Calculated properties

Calculations on ScInGa2O6 (R3) with GGA-PBE yield an E_form of -2.1 eV per atom.